{"compound": "α-AlF3(01-12) with one added AlF3 unit", "system": "reaction Al(hfac)* + 2 F* → AlF2(hfac)(g) at the added Al atom (originally bonded to 5 F), 1.92 nm² cell", "method": "r2SCAN+rVV10", "remark": "not checked against measurements; a state may be metastable", "desorption energy (E_des) of the etch product [eV]": 3.22}
{"compound": "MoSi2", "space_group": "I4/mmm, no. 139", "system": "C11b crystal, compressed along [001], cell otherwise free to relax", "method": "r2SCAN", "relative volume change at 0.8% compressive strain [%]": -0.5, "relative volume change at 2% compressive strain [%]": -1.3, "relative volume change at 4% compressive strain [%]": -2.6, "relative volume change at 6% compressive strain [%]": -3.9, "relative volume change at 8% compressive strain [%]": -5.1, "relative volume change at 10% compressive strain [%]": -6.1}
{"compound": "low quartz (O2Si)", "system": "hydrogen-tin pair (H(i)–Sn(Si)), charge state +1", "method": "r2SCAN", "remark": "such values missed their lab check; the frozen core may make Si's shifts 10 to 20% too large", "initial-state Si 2p core-level binding energy shift relative to the pristine crystal for an atom 2.6 Å from the defect center [eV]": 1.49, "initial-state Si 2p core-level binding energy shift relative to the pristine crystal for an atom 3.2 Å from the defect center [eV]": 0.66, "mean initial-state Si 2p binding energy shift of 2 atoms at 3.9 Å from the defect centre, relative to the pristine crystal [eV]": 0.90, "initial-state Si 2p core-level binding energy shift relative to the pristine crystal for an atom 4.0 Å from the defect center [eV]": 0.67}
{"compound": "SiMe4 adsorbed on bare CoSi2(111), ending in a Si-Co-Si trilayer", "system": "coverage 0.91 per nm², intact", "method": "r2SCAN+rVV10", "remark": "not checked against measurements", "binding energy to the surface (negative if bound) [eV]": -0.38}